DFT results

Q: What does DFT-r2SCAN give for β-Ga2O3 (C2/m) with W on 8.33% of the Ga sites (3.2×10²¹ cm⁻³) (periodic array of neutral dopants, site beside 6 O, at the undoped r2SCAN lattice, site symmetry m, no spin-orbit coupling) (remark: not checked against measurements; dopant states pin the Fermi level, so the carrier count is an estimate)?
A: The calculated average energy above E$_v$ of the dopant-induced gap band in the majority-spin channel is 3.03 eV, the calculated low-energy edge of the spin-majority impurity band (IB) in the forbidden gap, measured from the VB top is 2.82 eV, the calculated upper edge of the majority-spin impurity band in the gap, measured from the valence band maximum is 3.15 eV, the occupied fraction of the impurity-derived majority-spin gap states is 100 %, the W-projected weight of the in-gap impurity band (majority spin) is 80 % and the contribution from the neighbours of W to the impurity band in the band gap (majority spin) is 10 %.

Task: estimate the rev-vdW-DF2 on r2SCAN+rVV10 geometries result for one K atom on free-standing monolayer 1T-PtS2 with one S vacancy in the upper face (remark: the same calculation in r2SCAN+rVV10 missed its lab check).
Answer: E$_{bind}$ at the most favourable binding site, free-atom reference, positive when bound 2.77 eV, energy of the transition state for crossing the sheet, with the free atom as zero 2.17 eV, energy relative to an adatom on the pristine sheet at its deepest site -0.77 eV and energy relative to an adatom on the pristine sheet at the transition state for passing through 4.18 eV

Q: What does a collision-limit estimate on ωB97M(2)//PBE0-D3(BJ) give for the gas-phase reaction [MgBr2]2 → 2 MgBr2 (remark: not checked against measurements)?
A: The log10(k∞,max/s⁻¹) at 200 °C is -0.4, the log10(k∞,max/s⁻¹) at 300 °C is 2.6 and the log10(k∞,max/s⁻¹) at 400 °C is 4.7.

Q: What does r2SCAN+rVV10 give for the etch step *NiF + *F → NiF2(g) (the Ni is an adatom, and takes F from the terrace) on NiAl(110) with 4.3 fluorine atoms per square nanometre on the terrace (0.92 nm² slab cell) (remark: the open-shell product is less sure)?
A: The ZPE correction to ΔE$_r$ to the separated products is -0.04 eV.

Q: What does PBE0-D3(BJ)//ωB97X-D3(BJ) give for the reactant complex of the gas-phase reaction Ru(tmm)(CO)2 + Si(OH)(CH3)(OSiH3)2 → RuH(OSi(CH3)(OSiH3)2)(tmm)(CO)2 (singlet; second reactant: a molecular model of a silanol beside a methyl; surface modeled: a low-k organosilicate; tmm: trimethylenemethane) (remark: not checked against measurements)?
A: The H$_{rel}$ (298 K, separated reactants as zero) is -133.2 kJ/mol.

Q: What does r2SCAN with HSE06 band edges give for Cl on As's site in cubic BAs [F-43m] (remark: a lower state may be missing; such peaks were too low in GaN)?
A: The photoluminescence peak energy for radiative recombination of a conduction-band electron with the defect in charge state +1 is 0.79 eV.

Q: What does transition-state theory on r2SCAN+rVV10 give for the reaction OH* + OctPO3H2 → C8H18O3P* + H2O (OctPO3H2 = octylphosphonic acid) on methylated amorphous SiO2 (a model of SiOCH), with 2.8 Si-CH3 and 1.4 OH per nm² (2.90 nm² cell, gas at 10 Pa) (remark: this method missed its lab check on sticking probabilities; one patch of a glass that a learned potential made; the slab may have a lower form)?
A: The log10 of net reaction events per site per second at 150 °C, disregarding competing reactions is 2.2, the log10 of net reaction events per site per second at 250 °C, disregarding competing reactions is 1.0, the log10 of net reaction events per site per second at 350 °C, disregarding competing reactions is 0.0 and the log10 of net reaction events per site per second at 450 °C, disregarding competing reactions is -0.7.

Task: estimate the optB88-vdW//r2SCAN+rVV10 result for the reaction [S]* + Mo(C6H6)2 → [S]Mo(C6H6)* + C6H6 at a full inhibitor layer of butanethiol (bound by BuSH → C4H9* + S* + ½ H2; 2.7 per nm²) on clean W(110) surface (in-plane cell area 1.48 nm²) (remark: not checked against measurements; a structure isn't fully relaxed).
Answer: energy of the separated products relative to the separated reactants 1.15 eV

Task: estimate the DFT-r2SCAN result for an O atom (bonded to 1 In and 2 Ga; 2.95 Å from the defect) at interstitial H (charge +1; as a hydroxyl; nearest metals Zn at 2.4 Å, Zn at 2.5 Å, In at 2.6 Å, Zn at 2.7 Å and Zn at 3.0 Å) in amorphous mixed oxide of indium, gallium and zinc in the atomic proportions 1:3:2 (remark: not checked against measurements; a learned potential made the glass; without the cell's charged background, about 0.2 eV higher per unit of positive charge; with the core hole its sign may differ).
Answer: initial-state contribution to the O 1s binding energy shift from the average over O atoms in the defect-free film 0.12 eV and initial-state O 1s core-level binding energy shift relative to the same atom in the defect-free structure -0.12 eV

Q: What does ωB97M-V/SMD//B3LYP-D4 give for the aqueous reaction H3PO4 + H9N3O2Si3 (SMILES O[Si]1(O)N[SiH2]N[SiH2]N1) → Si(OH)2(OP(O)(OH)2)(NHSiH2NHSiH2NH2) (pure water as a continuum only, non-dissociated solutes at 1 mol/L) (remark: checked against only a few measurements)?
A: The G(products) − G(reactants) at 25 °C is -59.0 kJ/mol and the Δ$_r$E (electronic) is -124.4 kJ/mol.

Q: What does DFT-HSE06 give for an H interstitial near the Al$_2$SiO$_5$/GaN(0001) interface (5.1 Å into the GaN from interface 2, the N face, (000-1), of GaN against Al2SiO5, bonded to 1 Ga + 1 N at charge +1, bonded to 3 Ga at charge -1) (remark: one site in one model; this method missed its lab check)?
A: The trap energy E$_T$ − E$_V$ for the +1/-1 transition, with respect to the GaN valence band is 2.77 eV, the depth of the (+1/-1) level below the GaN conduction band minimum is 0.44 eV, the Fermi level above the amorphous Al$_2$SiO$_5$ VBM at which charge states +1 and -1 have equal formation energy is 3.72 eV and the (+1/-1) charge transition level below the CBM of amorphous Al$_2$SiO$_5$ is 2.00 eV.

Q: What does DFT-r2SCAN give for a freestanding 1.89 nm (111) film of scandium trialuminide [Pm-3m, no. 221] (8-atomic-layer slab, ordered N adsorption on the top side at 3.5 × 10¹⁴ atoms/cm², conduction along [10-1] at 300 K, site-projected within atomic spheres)?
A: The relative contribution of adsorbed nitrogen to the ballistic conductance is 2.1 %, the ballistic conductance projected onto layer 1 from the top (Al + Sc), normalized to the total is 9.7 %, the ballistic conductance projected onto layer 2 from the top (Al + Sc), normalized to the total is 12.2 %, the ballistic conductance projected onto layer 3 from the top (Al + Sc), normalized to the total is 11.4 %, the ballistic conductance projected onto layer 4 from the top (Al + Sc), normalized to the total is 11.5 % and the ballistic conductance projected onto layer 5 from the top (Al + Sc), normalized to the total is 10.7 %.